transition-state theory on rev-vdW-DF2//r2SCAN+rVV10 gives the reaction Zr(NMe2)4 → C8H23N4Zr* + H* (by C-H scission; Zr(NMe2)4 = tetrakis(dimethylamido)zirconium) at a full inhibitor layer of acetylacetone (enol) (bound by Hacac → C5H7O2* + ½ H2; 2.7 per nm²) on bare W(110) slab (1.48 nm² cell, gas at 10 Pa) (remark: not checked against measurements; a product has no bond to the surface, and might desorb; an unconfirmed saddle; with estimated vibrations) a log10 of the reverse rate constant in s⁻¹ (250 °C) of 4.7.
RPBE ΔSCF on r2SCAN+rVV10 geometries gives a surface Rh atom (bonded to 9 Rh, and to S of the adsorbate; 0.1 Å above the adsorbate-free surface's top heavy atom; one of 2 alike) beside intact adsorbed SF4 on Rh(111) (clean surface) (coverage 1.01 per nm²) (remark: its lab check passed, but had no case like this) a core-level Rh 3d5/2 binding energy (from the Fermi level, calibrated to one measured line) of 306.93 eV and a core-level Rh 3d5/2 binding-energy shift (relative to the substrate's own line) of -0.29 eV.
rev-vdW-DF2//r2SCAN+rVV10 gives the reaction F* + Hf(NMe2)4 → NMe2* + HfF(NMe2)3 (Hf(NMe2)4 = tetrakis(dimethylamido)hafnium) on amorphous Si3N4 surface with 4.3 F atoms and 4.3 NH groups per nm² (1.16 nm² cell) (remark: not checked against measurements; its edge-sharing tetrahedra may be unusually reactive; one patch of a glass that a learned potential made; the slab has a lower form) a reaction energy (from the separated reactants to the separated products) of -0.46 eV.
transition-state theory on HSE06-D3(BJ)//r2SCAN+rVV10 predicts that the reaction [C4H4N]* + HfCp(NMe2)3 → NMe2* + [C4H4N]Hf(C5H5)(NMe2)2 (HfCp(NMe2)3 = (cyclopentadienyl)tris(dimethylamido)hafnium) at a full inhibitor layer of pyrrole (bound by pyrrole + OH* → C4H4N* + H2O; 3.3 per nm²) on amorphous HfO2 with 6.7 OH/nm² (1.19 nm² cell, gas at 10 Pa) (remark: not checked against measurements; an unconfirmed saddle; one patch of a glass that a learned potential made; with estimated vibrations) has a log10 of the net rate per site in s⁻¹, ignoring competing reactions (150 °C) of -9.4, a log10 of the net rate per site in s⁻¹, ignoring competing reactions (250 °C) of -8.7 and a log10 of the net rate per site in s⁻¹, ignoring competing reactions (350 °C) of -8.3.
rev-vdW-DF2 gives the reaction Ru(C6H6)(chd)* → Ru(cyclo[CH2CHCHCHCHCH])(C6H6)* + H* on Ru(0001) (chd: 1,3-cyclohexadiene) a C-H distance in the transition state (breaking bond) of 1.57 Å, a magnitude of the transition state's imaginary frequency (rigid slab) of 874 cm-1, a net Bader charge on the adsorbate in the transition state of -0.02 e and a zero-point correction to the forward barrier of -0.15 eV.
r2SCAN+rVV10//rev-vdW-DF2 gives the reaction Mo(C6H6)2* → Mo(cyclo[CCHCHCHCHCH])(C6H6)* + H* on Mo(110) precovered with 4.6 H per nm² (1.75 nm² cell) (remark: the same calculation in rev-vdW-DF2 missed its lab check on clean surfaces' barriers; any barrier to entering the layer is left out) an energy of the transition state relative to the gas-phase reactant of -1.44 eV.
HSE06 + one-dimensional multiphonon theory predicts that a substitutional Ge impurity at the N site in wurtzite aluminium nitride (net spin 3 μB at charge +2 and 2 μB at charge +1) (remark: such values missed their lab check badly, and real capture can be far faster) has a direct multiphonon capture cross-section at 300 K (hole capture at charge +1) of 1.1e-22 cm², a direct multiphonon capture cross-section at 150 K (hole capture at charge +1) of 6e-24 cm², a direct multiphonon capture cross-section at 450 K (hole capture at charge +1) of 7.1e-22 cm², a direct multiphonon capture coefficient at 300 K (hole capture at charge +1) of 1e-15 cm³/s and an activation energy of the capture cross-section near 300 K (hole capture at charge +1) of 0.11 eV.
RPBE on r2SCAN+rVV10 geometries predicts that single K adatom on a free-standing pristine 1T-HfSe2 monolayer (remark: the same calculation in r2SCAN+rVV10 missed its lab check; may not be converged) has an energy relative to the free atom (at the transition state for passing through) of 3.40 eV.
transition-state theory on optB88-vdW//r2SCAN+rVV10 gives Si2Cl6 adsorbed on a full inhibitor layer of (dimethylamino)trimethylsilane (bound by SiMe3(NMe2) + H* → SiC3H9* + C2H7N; 2.8 per nm²) on amorphous SiO2 with 4.1 OH per nm² (1.45 nm² cell) (remark: not checked against measurements; one patch of a glass that a learned potential made; the slab has a lower form; with estimated vibrations) a log10 of the rate constant of molecular desorption in s⁻¹ (250 °C) of 11.2 and a log10 of the rate constant of molecular desorption in s⁻¹ (400 °C) of 12.5.
ωB97X-D3(BJ) predicts that gaseous LuMe3 (name: trimethyllutetium) has a Hirshfeld charge on the Lu atom of 0.91 e and a Hirshfeld charge on each methyl ligand of -0.30 e.
rev-vdW-DF2 gives the reaction TiF4* → TiF3* + F* on N/Ti-terminated TiN(100) (remark: this method missed its lab check) an activation barrier from the adsorbed reactant of 1.99 eV and an energy of the transition state relative to the gas-phase reactant of -1.04 eV.
transition-state theory on optB88-vdW//r2SCAN+rVV10 (no better than guessing on published processes) predicts that the initial uptake of trichloro(cyclopentadienyl)hafnium after the inhibitor bis(dimethylamino)dimethylsilane (100 Pa; a full layer wherever it stays) on clean Cu(111) vs. amorphous SiO2 with 4.1 OH/nm² (precursor at 10 Pa) (remark: r2SCAN+rVV10 missed its lab check on sticking probabilities; first steps on ideal surfaces, not a film's selectivity; one patch of a glass that a learned potential made; the limits are for a further step that takes 1 s or no time; the slab has a lower form; this approach missed its lab check on selectivity; uptake on SiO2 may be too high) has a lower limit of log10 of the uptake rate on Cu(111) over that on SiO2 (150 °C) of -0.1, a lower limit of log10 of the uptake rate on Cu(111) over that on SiO2 (250 °C) of -2.2, a lower limit of log10 of the uptake rate on Cu(111) over that on SiO2 (350 °C) of -3.6, a upper limit of log10 of the uptake rate on Cu(111) over that on SiO2 (150 °C) of 8.7, a upper limit of log10 of the uptake rate on Cu(111) over that on SiO2 (250 °C) of 8.1 and a upper limit of log10 of the uptake rate on Cu(111) over that on SiO2 (350 °C) of 7.2.